First-principles data

C2 O6 V1 in P2₁/c by r2SCAN+U => Curie temperature 17 K, mean-field critical temperature 22 K, Curie–Weiss temperature 22 K, bandwidth of spin-wave excitations 18 meV, spin wave stiffness D 47 meV Å², exchange stiffness constant Aex 0.19 pJ/m